With r²SCAN+rVV10, we obtain for the etch step (*O)Si(CH3)3 + HBr(g) → (*O)SiBr(CH3)2 + CH4(g) (HBr replacing CH3) on silylated alpha-cristobalite SiO₂ (101) surface, 2.4 O-SiMe3 and 2.4 OH per square nanometer (1.63 nm² cell) a zero-point vibrational energy correction to the barrier from the adsorbed state of 0.04 eV, a ZPE correction to E_TS (referenced to separated reactants) of 0.09 eV, a zero-point energy change upon adsorption prior to reaction of 0.05 eV and a zero-point energy correction to the reaction energy, from separated reactants to separated products of 0.07 eV.

With r²SCAN+rVV10, we obtain for the reaction Si2H6(g) + H* → Si2H5* + H2(g) (exchange with a surface group; the molecule's Si atom gives one of its own H atoms to the leaving group, and takes the surface's) at a surface Si atom at a step's edge on H-terminated Si(001)-(2×1) stepped surface whose SB step edges are not rebonded (4.73 nm² cell) a zero-point correction to E_a from the adsorbed state of -0.11 eV, a zero-point vibrational energy (ZPVE) correction to the TS energy, relative to the separated reactants of -0.08 eV, a ZPE shift of the initial-state adsorption energy (before reaction) of 0.03 eV and a zero-point energy correction to the reaction energy from the separated reactants to the separated products of -0.10 eV.